Simulation summary

At the GGA-PBEsol level, rhombohedral MgBaS2 in R-3m shows a lowest optical phonon at the zone centre (negative if imaginary) of 110.2 cm⁻¹.
At the MACE-MPA-0 (machine-learned potential) level, orthorhombic AlScYN3 in Amm2 shows a lowest optical phonon at the zone centre (negative if imaginary) of -275.2 cm⁻¹.
According to EAM (force field), orthorhombic Cu7Pd in Pmm2 has a lowest optical phonon at the zone centre (negative if imaginary) of 55.86 cm⁻¹.
At the GFN1-xTB (tight binding) level, wurtzite InAs in P6_3mc shows a lowest optical phonon at the zone centre (negative if imaginary) of 15.20 cm⁻¹.